1. Sc$_{4}$AuIn$_{3}$ [P4/mmm]: PET-MAD-S 1.6 (machine-learned potential) elastic constant C44 49.73 GPa, Poisson's ratio (Hill average) 0.282, longitudinal speed of sound in a polycrystal 3.959 km/s, transverse speed of sound in a polycrystal 2.182 km/s, elastic Debye temperature 260.4 K
2. LaBiScAlO6 [R3]: MACE-MPA-0 (machine-learned potential) elastic constant C44 68.09 GPa, Poisson's ratio (Hill average) 0.280, longitudinal speed of sound in a polycrystal 5.930 km/s, transverse speed of sound in a polycrystal 3.280 km/s, elastic Debye temperature 469.2 K
3. YMo$_{2}$Al$_{4}$ [I4/mmm]: MACE-MPA-0 (machine-learned potential) elastic constant C44 53.94 GPa, Poisson's ratio (Hill average) 0.274, longitudinal speed of sound in a polycrystal 6.472 km/s, transverse speed of sound in a polycrystal 3.612 km/s, elastic Debye temperature 460.4 K
4. ScGa2AlN4 [I-4]: MACE-MPA-0 (machine-learned potential) elastic constant C44 113.5 GPa, Poisson's ratio (Hill average) 0.286, longitudinal speed of sound in a polycrystal 7.573 km/s, transverse speed of sound in a polycrystal 4.149 km/s, elastic Debye temperature 601.2 K
5. Ba$_{2}$TiCuN [P4/mmm]: MACE-MPA-0 (machine-learned potential) elastic constant C44 21.49 GPa, Poisson's ratio (Hill average) 0.271, longitudinal speed of sound in a polycrystal 3.761 km/s, transverse speed of sound in a polycrystal 2.107 km/s, elastic Debye temperature 230.7 K
6. BaAgP [P-6m2]: DFT (PBEsol) elastic constant C44 27.79 GPa, Poisson's ratio (Hill average) 0.256, longitudinal speed of sound in a polycrystal 4.156 km/s, transverse speed of sound in a polycrystal 2.381 km/s, elastic Debye temperature 269.1 K
7. VAl$_{2}$W$_{3}$ [P4/mmm]: MACE-MPA-0 (machine-learned potential) elastic constant C44 71.19 GPa, Poisson's ratio (Hill average) 0.370
8. Ba2CdH6 [Fm-3m]: HSE06 hybrid DFT elastic constant C44 25.16 GPa, Poisson's ratio (Hill average) 0.212, longitudinal speed of sound in a polycrystal 3.826 km/s, transverse speed of sound in a polycrystal 2.314 km/s, elastic Debye temperature 308.0 K
9. Hf$_{3}$N [P6$_{3}$22]: PET-OMat-S (machine-learned potential) elastic constant C44 82.20 GPa, Poisson's ratio (Hill average) 0.275, longitudinal speed of sound in a polycrystal 4.270 km/s, transverse speed of sound in a polycrystal 2.379 km/s, elastic Debye temperature 304.1 K
10. BaMg$_{2}$AsBi [P3m1]: PET-MAD-S 1.6 (machine-learned potential) elastic constant C44 32.19 GPa, Poisson's ratio (Hill average) 0.227, longitudinal speed of sound in a polycrystal 3.836 km/s, transverse speed of sound in a polycrystal 2.281 km/s, elastic Debye temperature 240.4 K
11. chalcopyrite ZnGeSb$_{2}$: PET-OMAD-S (machine-learned potential) elastic constant C44 32.48 GPa, Poisson's ratio (Hill average) 0.285, longitudinal speed of sound in a polycrystal 3.823 km/s, transverse speed of sound in a polycrystal 2.096 km/s, elastic Debye temperature 228.8 K
12. ordered Mg$_{0.25}$Zn$_{0.75}$Se [P-43m]: DFT-LDA elastic constant C44 31.07 GPa, Poisson's ratio (Hill average) 0.343, longitudinal speed of sound in a polycrystal 4.435 km/s, transverse speed of sound in a polycrystal 2.171 km/s, elastic Debye temperature 254.8 K
13. NiGeO$_{3}$ [R-3]: HSEsol elastic constant C44 102.3 GPa, largest spin moment on one atom 1.730 μB, Poisson's ratio (Hill average) 0.291, longitudinal speed of sound in a polycrystal 7.753 km/s, transverse speed of sound in a polycrystal 4.210 km/s, elastic Debye temperature 664.2 K
14. Mg5STe4 [R3m]: MACE-MPA-0 (machine-learned potential) elastic constant C44 10.84 GPa, Poisson's ratio (Hill average) 0.352, longitudinal speed of sound in a polycrystal 4.146 km/s, transverse speed of sound in a polycrystal 1.983 km/s, elastic Debye temperature 209.2 K
15. AgK4RbO2Te [P4/mmm, tetragonal]: DFT (PBEsol) elastic constant C44 6.99 GPa, highest zone-centre vibration of the computed cell 537.1 cm⁻¹, energy of mixing from Rb5AgO2Te and K5AgO2Te in the P4/mmm structure 0.060 meV/atom, Poisson's ratio (Hill average) 0.298, longitudinal speed of sound in a polycrystal 3.507 km/s, transverse speed of sound in a polycrystal 1.882 km/s
16. Ti2NbRh3 [P4/mmm]: SevenNet-l3i5 (machine-learned potential) elastic constant C44 55.86 GPa, Poisson's ratio (Hill average) 0.416, longitudinal speed of sound in a polycrystal 5.385 km/s, transverse speed of sound in a polycrystal 2.038 km/s, elastic Debye temperature 276.8 K